{"compound": "amorphous indium gallium zinc oxide with an atomic ratio of In:Ga:Zn = 3:2:1", "system": "O atom (of a hydroxyl; neighbours Ga at 1.91 Å (which has 4 O), In at 2.34 Å (6 O); H at 0.972 Å; 0.97 Å from the defect) at an O vacancy holding two H (charge +2; as one H on metal and a hydroxyl; the missing O was bonded to 2 In and 1 Ga; nearest metals In at 2.0 Å, In at 2.1 Å, Ga at 2.8 Å, Ga at 3.0 Å and Ga at 3.4 Å)", "method": "HSE06 ΔSCF on r²SCAN geometries", "remark": "a learned potential made the glass; without the cell's charged background, about 0.2 eV higher per unit of positive charge", "core-level O 1s binding-energy shift (relative to its element's mean in the defect-free film) [eV]": 2.03}
{"compound": "amorphous indium gallium zinc oxide with an atomic ratio of In:Ga:Zn = 1:1:2", "system": "O atom (neighbours Zn at 1.98 Å (which has 4 O), Zn at 2.00 Å (4 O), In at 2.15 Å (5 O), In at 2.25 Å (6 O); 2.56 Å from the defect) at an O vacancy (charge 0; the missing O was bonded to 1 In and 2 Zn; nearest metals Zn at 1.6 Å, Zn at 1.6 Å, In at 2.1 Å, Zn at 2.8 Å and In at 3.0 Å)", "method": "r²SCAN ΔSCF", "remark": "not checked against measurements; a learned potential made the glass", "core-level O 1s binding-energy shift (relative to its element's mean in the defect-free film) [eV]": -0.62}
{"compound": "(101)-oriented α-cristobalite SiO2 with a single-silanol surface concentration of 4.9 × 10¹⁴ cm⁻²", "system": "O atom (in C5H5FeO3; bonded to O and C; one of 2 alike) of the adsorbed product of the step O-Fe(C5H5)* + O3 → O-Fe(C5H5O3)* (earlier: FeCp2 binds at O-H and loses Cp as CpH), adsorbed at an areal density of 0.61/nm²", "method": "HSE06 ΔSCF on r²SCAN+rVV10 geometries", "remark": "not checked against measurements; the product may have lower forms; less sure, as electrons probably drifted into a level that the hole pulls down", "core-level O 1s binding-energy shift (relative to O bonded to O in gaseous O3) [eV]": -2.53}
{"compound": "clean m-HfO2(001)", "system": "O atom (bonded to O and 2 Hf of the surface) of adsorbed atomic O, adsorbed at an areal density of 0.95/nm²", "method": "HSE06 ΔSCF on r²SCAN+rVV10 geometries", "remark": "not checked against measurements; the surface is metastable, as it has a lower form; less sure, as electrons probably drifted into a level that the hole pulls down", "core-level O 1s binding-energy shift (relative to O bonded to 2 H in gaseous H2O) [eV]": -1.98}
{"compound": "amorphous In-Ga-O with In:Ga = 2:1", "system": "O atom (neighbours Ga at 1.98 Å (which has 5 O), In at 2.11 Å (6 O), In at 2.16 Å (6 O), In at 2.19 Å (6 O)), melt-quench model no. 5, without defects", "method": "LAK ΔSCF on r²SCAN geometries", "remark": "not checked against measurements; a learned potential made the glass", "core-level O 1s binding-energy shift (relative to its element's mean in the defect-free film) [eV]": 0.09}
{"compound": "amorphous indium gallium zinc oxide with an atomic ratio of In:Ga:Zn = 1:4:1", "system": "O atom (of a hydroxyl; neighbours Zn at 2.01 Å (which has 4 O), Ga at 2.01 Å (5 O); H at 0.966 Å; 0.97 Å from the defect) at interstitial H (charge +1; as a hydroxyl; nearest metals Ga at 2.4 Å, Ga at 2.4 Å, Zn at 2.4 Å, Ga at 2.8 Å and Zn at 3.1 Å)", "method": "LAK ΔSCF on r²SCAN geometries", "remark": "a learned potential made the glass; without the cell's charged background, about 0.2 eV higher per unit of positive charge", "core-level O 1s binding-energy shift (relative to its element's mean in the defect-free film) [eV]": 1.74}
{"compound": "non-crystalline Al2O3 layer over a non-crystalline InGaZnO4 underlayer", "system": "O atom (bonded to 3 Al at 1.81 to 1.88 Å; 4.8 Å into the amorphous Al2O3 from the interface) in a stack", "method": "PBEsol ΔSCF on HSE06 geometries", "remark": "atoms' shifts narrowly missed their lab check; one small model of the interface", "core-level O 1s binding-energy shift (relative to the mean line inside the amorphous Al2O3) [eV]": -0.45, "initial-state part of the O 1s shift (relative to the mean line inside the amorphous Al2O3) [eV]": -0.39, "final-state (screening) part of the O 1s shift (relative to the mean line inside the amorphous Al2O3) [eV]": -0.06}
{"compound": "amorphous Ga2O3", "system": "O atom (of a hydroxyl; neighbours Ga at 1.92 Å (which has 5 O), Ga at 1.96 Å (3 O); H at 0.976 Å; 0.98 Å from the defect) at interstitial H (charge -1; as a hydroxyl; nearest metals Ga at 2.4 Å, Ga at 2.5 Å, Ga at 2.7 Å, Ga at 2.9 Å and Ga at 3.2 Å)", "method": "r²SCAN ΔSCF", "remark": "a learned potential made the glass; metals trap two of the electrons; includes a lasting rearrangement of the glass; without the cell's charged background, about 0.2 eV higher per unit of positive charge", "core-level O 1s binding-energy shift (relative to its element's mean in the defect-free film) [eV]": 1.05}
{"compound": "bare zinc-blende ZnS(110)", "system": "O atom (bonded to H and C, and to Zn of the surface; donating an H bond to S) of intact adsorbed EtOH, coverage 0.82 per nm²", "method": "r²SCAN ΔSCF on r²SCAN+rVV10 geometries", "remark": "not checked against measurements", "core-level O 1s binding-energy shift (relative to O bonded to H and C in gaseous EtOH) [eV]": -0.09, "initial-state part of the O 1s shift (relative to O bonded to H and C in gaseous EtOH) [eV]": 2.04, "final-state (screening) part of the O 1s shift (relative to O bonded to H and C in gaseous EtOH) [eV]": -2.13}
{"compound": "SiO2 on Si3N4", "system": "O atom (bonded to 1 Si at 1.64 Å and 1 As at 1.83 Å with an angle of 110°; bonded to the added As; 0.9 Å into the amorphous Si3N4 from the interface) at a Si dangling bond (backed by two N and one O) with As in place of the Si (charge -1; spin moment 1 μB; 0.1 Å into the amorphous Si3N4 from the interface) in a stack", "method": "HSE06 ΔSCF", "remark": "atoms' shifts narrowly missed their lab check; one small model of the interface; the mean of any spin-split line", "core-level O 1s binding-energy shift (relative to the same atom without the defect) [eV]": -1.57}
{"compound": "tetragonal strontium titanate", "system": "Ir_Ti defect, charge -1, atom: O with 1 Ti at 1.88 Å, 1 Ir at 2.01 Å and 4 Sr at 2.68 to 2.85 Å, 2.0 Å from the defect", "method": "HSE06 ΔSCF on r²SCAN geometries", "remark": "such values missed their lab check", "core-level O 1s binding-energy shift (relative to the same site in the perfect crystal) [eV]": 0.34, "core-level O 1s binding-energy shift (relative to the mean over O's sites in the perfect crystal) [eV]": 0.34}
{"compound": "amorphous Ga-Zn-O with Ga:Zn = 1:5", "system": "O atom (of a hydroxyl; neighbours Ga at 1.86 Å (which has 4 O), Zn at 2.05 Å (4 O); H at 0.983 Å; 0.98 Å from the defect) at interstitial H (charge -1; as a hydroxyl; nearest metals Ga at 2.4 Å, Zn at 2.4 Å, Zn at 2.8 Å, Zn at 3.0 Å and Zn at 3.1 Å)", "method": "r²SCAN ΔSCF", "remark": "a learned potential made the glass; metals trap two of the electrons, and in HSE06 such forms are almost never as stable as charge +1; includes a lasting rearrangement of the glass; without the cell's charged background, about 0.2 eV higher per unit of positive charge", "core-level O 1s binding-energy shift (relative to its element's mean in the defect-free film) [eV]": 1.44}